First-principles data

## LiMoF4 in Cmmm, No. 65
r²SCAN results
formation energy: -2.79 eV/atom